tetragonal perovskite TiBaO$_{3}$ | GW (G₀W₀@PBE) | calculated band gap: 3.34 eV [experiment: band gap = 3.2 eV (tetragonal)]
SnSiC2 (space group P3m1) | MACE-MPA-0 (machine-learned potential) (remark: without LO-TO splitting) | top optical phonon: 763 cm⁻¹
Zr3TiO8 (space group Amm2) | DFT-LDA | volume: 10.5 Å³ per atom
Pb2ZrTiO6 (space group I4mm), +1% biaxial strain in the (100) plane | HSEsol | calculated band gap: 3.59 eV
orthorhombic Ca2Si (space group Pnma), -3% uniaxial strain along [010], other dimensions held | GGA-PBEsol (remark: doubtful: the gap is so narrow that the bands may be inverted) | mean electron mass: 0.17 electron masses
SiO$_{2}$ (space group C2/c), uniaxially strained by -0.8% along [001] | BKS (force field) (remark: doubtful: it relaxed to a cell whose proportions differ from the given one's by over 8%) | energy relative to the unstrained cell: 0.208 meV/atom | uniaxial stress, positive in tension: -0.639 GPa
TiCl$_{3}$ (space group P-31m), keeping the ZrCl$_{3}$ lattice | vdW-DF-C09 | density of states at the Fermi level: 0.682 states/eV per atom | spin polarisation near the Fermi level: 100 % | largest spin moment on one atom: 0.923 μB
AlGaAs$_{2}$ (space group P3m1), (0001) plane strained biaxially by -0.8% | PET-OMat-S (machine-learned potential) (remark: without LO-TO splitting) | top optical phonon: 351 cm⁻¹
W$_{4}$S$_{7}$Se (space group P3m1), under an applied pressure of 0.5 GPa | PBE+D3(BJ) | mean electron mass: 0.53 electron masses
Pd$_{2}$SeS$_{3}$ (space group Pc), (001) plane strained biaxially by +1.6% | rev-vdW-DF2 | lattice constant a: 7.493 Å | lattice constant b: 5.683 Å | lattice constant c: 5.659 Å | density: 5.347 g/cm³ | mean distance to the nearest neighbour: 2.242 Å | shortest distance from S to its first shell of neighbours: 2.106 Å
BaNbIr6Si4 (space group P6/mmm) | SCAN | density of states within about 0.4 eV of the Fermi level: 0.565 states/eV per atom
TiSiO$_{4}$ (space group Imm2) | TPSS (remark: doubtful) | hole mass (harmonic mean over directions): 1.804 m_e